First-principles data

Calculations on calcium on the barium site (CaBa) (7-fold site) in orthorhombic Ba<sub>2</sub>SiO<sub>4</sub> (space group Pnma) (1-in-8 replacement) with SCAN (remark: doubtful: it includes the strain energy of another functional's geometry) yield an energy of substitution of 0.1 eV.
Calculations on the tetragonal Cs<sub>2</sub>NiCl<sub>5</sub> (100) surface (space group I4mm) (18.0 Å thick film) with DFT (LDA) (remark: doubtful: it includes the strain energy of another functional's geometry) yield a surface energy per unit area of 0.2 J/m².
Calculations on the cubic ZnInSn (110) surface (space group F-43m) (13.9 Å thick film) with r2SCAN+rVV10 (remark: doubtful) yield an electronic DOS in a window of about ±0.2 eV centered on the Fermi energy of 0.437 states/eV per atom.
With SevenNet-0 (machine-learned potential), we obtain for tetragonal Mg<sub>4</sub>CuO<sub>5</sub> (space group I4/mmm) an atomic volume of 10 A^3/atom.
With r2SCANh, we obtain for a neutral C interstitial in Si4CGe3 (space group C2) (64-atom cell) (remark: doubtful) a calculated maximum bandgap in the neighbourhood of the Fermi energy of 0.804 eV and a calculated energy of the lowest unoccupied state relative to the highest occupied state of 0.804 eV.
With LDA+U+SOC, we obtain for gold on the osmium site (AuOs) in tetragonal GdOs<sub>2</sub>Si<sub>2</sub> (space group I4/mmm) (1-in-10 replacement) an electronic DOS in a window of about ±0.4 eV centered on the Fermi energy of 0.480 states/eV per atom, a total spin moment per cell of 35.27 μ_B, a highest spin magnetic moment among all atomic sites of 6.865 μ_B and a maximum absolute m<sub>orb</sub> over all atomic sites of 0.005 μ_B.
With hybrid DFT (HSE06), we obtain for the hexagonal RhZn<sub>2</sub>Ga (0001) surface (space group P6<sub>3</sub>/mmc) (11.9 Å thick film) a calculated energy gap of 0.0 eV.
With optPBE-vdW, we obtain for a neutral missing ruthenium atom (VRu) (next to 3 Mo, 5 Ru and 4 W) in rhombohedral W<sub>3</sub>Mo<sub>3</sub>Ru<sub>7</sub> (space group R3m) (52-site supercell) an electronic DOS in a window of about ±0.4 eV centered on the Fermi energy of 0.985 states/eV per atom.